First-principles data

We ran HSE06-D3(BJ)//r²SCAN+rVV10 on the etch step (*N)2(*NH)SiF + HF(g) + HF(g) → (*N)(*NH)SiF2 + *NH + HF(g) (HF breaking the Si-N back bond (to *N), with a second HF as the proton's relay) on β-Si3N4(0001) terminated with 6.0 NH2/nm² and 6.0 NH/nm² (simulation cell with a 1.50 nm² cross-section parallel to the surface) (remark: not checked against measurements) and found that its E_rxn, isolated reactants to isolated products is 0.20 eV, its E_rxn at the best site found, isolated reactants to isolated products is -0.13 eV and its energy of reaction from the isolated reactants to the adsorbed products, without desorption is -0.12 eV.
When the 16 O atoms (those within 4 Å of the defect) at an O vacancy holding two H (charge 0; as two H on metals; the missing O was bonded to 2 Ga and 1 Zn; nearest metals Ga at 2.0 Å, Zn at 2.0 Å, Ga at 2.3 Å, Ga at 3.2 Å and Ga at 3.2 Å) in amorphous GaZnO_x (Ga/Zn = 2/1) is calculated with DFT (r2SCAN) (remark: not checked against measurements; a learned potential made the glass), the initial-state ⟨E_B(defect) − E_B(no defect)⟩ for the O 1s level of the same atoms is 0.28 eV.
We ran rev-vdW-DF2 on the reaction 1/2 W(s) + SiH4(g) → 1/2 WSi2(s) + 2 H2(g) (remark: not checked against measurements) and found that its reaction energy from total electronic energies is -0.68 eV, its reaction free energy at 200 °C with each gas at 1 bar is -1.17 eV, its reaction free energy at 300 °C with each gas at 1 bar is -1.27 eV and its reaction free energy at 400 °C with each gas at 1 bar is -1.36 eV.
When an ordered monolayer of the silanetriol C6H8O3Si (O-H* + R-Si(OH)3 → O-Si(OH)2R* + H2O, R = phenyl) on hydroxylated rutile SnO2(110), with 4.7 terminal OH and 4.7 bridging OH per nm² (molecular coverage 3.11 nm⁻², 2 per periodic cell) is calculated with rev-vdW-DF2 (remark: not checked against measurements; sensitive to the slab's thickness; the silanes aren't cross-linked; includes a rearrangement of the surface), the ΔE_rxn per molecule (vs uncoated surface + gas, negative if favourable) is -0.72 eV and the energy change per unit area on reaction of the gas with the uncoated surface (negative if energy is released) is -2.2 eV/nm².